At the LAK on r2SCAN geometries level, an O atom (bonded to 2 In and 2 Ga; 2.70 Å from the defect) at an O vacancy with one H 2.6 Å away (charge -1; as H on metal; the missing O was bonded to 3 In; the metals nearest to the vacant site are In at 1.5 Å, In at 2.0 Å, In at 2.3 Å, Ga at 3.1 Å and Zn at 3.2 Å) in amorphous In-Ga-Zn oxide (In:Ga:Zn = 2:3:1) (remark: such values missed their lab check; a learned potential made the glass; metals trap two of the electrons, and in HSE06 such forms are almost never as stable as charge +1) shows a quadrupole coupling C_Q of ¹⁷O of 4.04 MHz.
At the LAK on r2SCAN geometries level, an O atom (bonded to 1 In and 2 Ga; 3.57 Å from the defect) at interstitial H (charge +1; as a hydroxyl; nearest metals In at 2.3 Å, In at 2.6 Å, In at 2.7 Å, In at 2.7 Å and Ga at 3.0 Å) in non-crystalline In-Ga oxide of metal composition In:Ga = 2:1 (remark: such values missed their lab check; a learned potential made the glass) shows a quadrupole coupling C_Q of ¹⁷O of 4.44 MHz.
According to LAK on r2SCAN geometries, an O atom (bonded to 4 Zn; 3.89 Å from the defect) at an O vacancy holding two H (charge 0; as two H on metals; the missing O was bonded to 4 Zn; nearest metals Zn at 1.6 Å, Zn at 2.1 Å, Zn at 2.1 Å, Zn at 2.7 Å and Zn at 3.5 Å) in non-crystalline Ga-Zn oxide of metal composition Ga:Zn = 1:5 (remark: such values missed their lab check; a learned potential made the glass; includes a lasting rearrangement of the glass) has a quadrupole coupling C_Q of ¹⁷O of 1.69 MHz.
According to LAK on r2SCAN geometries, an O atom (bonded to 3 In and 1 Ga; 2.83 Å from the defect) at an O vacancy (charge +2; the missing O was bonded to 2 In, 1 Ga and 1 Zn; nearest metals Ga at 1.6 Å, Zn at 2.1 Å, In at 2.6 Å, In at 2.8 Å and Zn at 3.4 Å) in amorphous In-Ga-Zn oxide (In:Ga:Zn = 2:1:2) (remark: such values missed their lab check; a learned potential made the glass) has a quadrupole coupling C_Q of ¹⁷O of -0.86 MHz.
At the r²SCAN level, an O atom (of a hydroxyl; neighbours Ga at 1.92 Å (which has 5 O), Ga at 1.94 Å (4 O); H at 0.988 Å; 0.99 Å from the defect) at an O vacancy holding two H (charge +2; as one H on metal and a hydroxyl; the missing O was bonded to 3 Ga; nearest metals Ga at 1.9 Å, Ga at 2.0 Å, Ga at 2.1 Å, Zn at 3.0 Å and Ga at 3.1 Å) in amorphous Ga-Zn oxide (Ga:Zn = 5:1) (remark: such values missed their lab check; a learned potential made the glass) shows a quadrupole coupling C_Q of ¹⁷O of 6.96 MHz and a field-gradient asymmetry η of 0.50.
At the LAK on r2SCAN geometries level, an O atom (bonded to 3 In and 1 Zn; 3.23 Å from the defect) at an O vacancy holding two H (charge +2; as one H on metal and a hydroxyl; the missing O was bonded to 2 In and 2 Zn; nearest metals Zn at 1.9 Å, In at 2.4 Å, Zn at 2.7 Å, In at 2.7 Å and Zn at 3.1 Å) in non-crystalline In-Zn oxide of metal composition In:Zn = 1:2 (remark: such values missed their lab check; a learned potential made the glass) shows a quadrupole coupling C_Q of ¹⁷O of -1.96 MHz.
According to LAK on r2SCAN geometries, an O atom (bonded to 1 In and 2 Ga; to 1 In and 1 Ga without the defect; 2.79 Å from the defect) at an O vacancy (charge +2; the missing O was bonded to 4 Ga; nearest metals Ga at 2.2 Å, Ga at 2.3 Å, Ga at 3.1 Å, Ga at 3.1 Å and Ga at 3.1 Å) in non-crystalline In-Ga oxide of metal composition In:Ga = 1:5 (remark: such values missed their lab check; a learned potential made the glass; includes a lasting rearrangement of the glass) has a quadrupole coupling C_Q of ¹⁷O of 6.24 MHz.
At the r²SCAN level, an O atom (bonded to 3 Ga; 3.14 Å from the defect) at interstitial H (charge +1; as a hydroxyl; nearest metals Ga at 2.2 Å, Ga at 2.4 Å, Ga at 2.5 Å, In at 2.9 Å and Ga at 3.3 Å) in amorphous In-Ga oxide (In:Ga = 1:2) (remark: such values missed their lab check; a learned potential made the glass) shows a quadrupole coupling C_Q of ¹⁷O of 6.10 MHz and a field-gradient asymmetry η of 0.32.
At the HSE06 on r2SCAN geometries level, an O atom (bonded to 1 In and 2 Zn; 3.32 Å from the defect) at interstitial H (charge +1; as a hydroxyl; nearest metals Ga at 2.7 Å, Ga at 2.7 Å, In at 2.8 Å, In at 2.8 Å and In at 3.0 Å) in amorphous 4:1:1 indium-gallium-zinc oxide (remark: such values missed their lab check; a learned potential made the glass) shows a quadrupole coupling C_Q of ¹⁷O of 5.75 MHz.
At the HSE06 on r2SCAN geometries level, an O atom (bonded to 1 Ga and 2 Zn; 3.72 Å from the defect) at an O vacancy (charge +2; the missing O was bonded to 2 Ga and 1 Zn; nearest metals Zn at 2.1 Å, Ga at 2.1 Å, Ga at 2.5 Å, Ga at 3.1 Å and Ga at 3.7 Å) in amorphous Ga-Zn oxide (Ga:Zn = 1:1) (remark: such values missed their lab check; a learned potential made the glass; includes a lasting rearrangement of the glass) shows a quadrupole coupling C_Q of ¹⁷O of 5.35 MHz.
At the HSE06 on r2SCAN geometries level, an O atom (bonded to 4 Zn; 3.82 Å from the defect) at an O vacancy (charge 0; the missing O was bonded to 2 Ga and 1 Zn; nearest metals Zn at 1.5 Å, Ga at 1.8 Å, Ga at 2.1 Å, Zn at 3.1 Å and Zn at 3.3 Å) in amorphous In-Ga-Zn oxide (In:Ga:Zn = 1:1:2) (remark: such values missed their lab check; a learned potential made the glass; includes a lasting rearrangement of the glass) shows a quadrupole coupling C_Q of ¹⁷O of -2.74 MHz.
According to r²SCAN, an O atom (bonded to 4 In at 2.07 to 2.40 Å) in amorphous In-Zn oxide (In:Zn = 5:1) (defect-free, quenched sample 5) (remark: such values missed their lab check; a learned potential made the glass) has a quadrupole coupling C_Q of ¹⁷O of 1.93 MHz and a field-gradient asymmetry η of 0.75.
At the HSE06 on r2SCAN geometries level, an O atom (bonded to 1 Ga and 2 Zn; 2.95 Å from the defect) at interstitial H (charge -1; as H on metal; nearest metals Ga at 1.7 Å, Zn at 1.7 Å, Ga at 2.6 Å, Zn at 2.9 Å and Zn at 3.3 Å) in non-crystalline Ga-Zn oxide of metal composition Ga:Zn = 1:2 (remark: such values missed their lab check; a learned potential made the glass; usually not the lowest form at this charge) shows a quadrupole coupling C_Q of ¹⁷O of 2.73 MHz.
At the LAK on r2SCAN geometries level, an O atom (bonded to 2 In and 1 Ga; 3.51 Å from the defect) at an O vacancy with one H 2.1 Å away (charge -1; as H on metal; the missing O was bonded to 1 Ga and 2 Zn; the metals nearest to the vacant site are Zn at 1.4 Å, Ga at 1.6 Å, Zn at 2.8 Å, Zn at 3.4 Å and Zn at 3.6 Å) in InGaZnO4 in the amorphous phase (remark: such values missed their lab check; a learned potential made the glass; metals trap two of the electrons, and in HSE06 such forms are almost never as stable as charge +1) shows a quadrupole coupling C_Q of ¹⁷O of 5.02 MHz.
At the LAK on r2SCAN geometries level, an O atom (bonded to 3 In and 1 Zn; 3.78 Å from the defect) at an O vacancy holding two H (charge +2; as one H on metal and a hydroxyl; the missing O was bonded to 4 In; nearest metals In at 2.1 Å, In at 2.3 Å, In at 2.3 Å, In at 2.7 Å and Zn at 3.7 Å) in non-crystalline In-Zn oxide of metal composition In:Zn = 2:1 (remark: such values missed their lab check; a learned potential made the glass) shows a quadrupole coupling C_Q of ¹⁷O of 1.98 MHz.
According to HSE06 on r2SCAN geometries, an O atom (bonded to 3 Ga at 1.81 to 1.94 Å) in amorphous Ga-Zn oxide (Ga:Zn = 2:1) (defect-free, quenched sample 4) (remark: such values missed their lab check; a learned potential made the glass) has a quadrupole coupling C_Q of ¹⁷O of 5.96 MHz.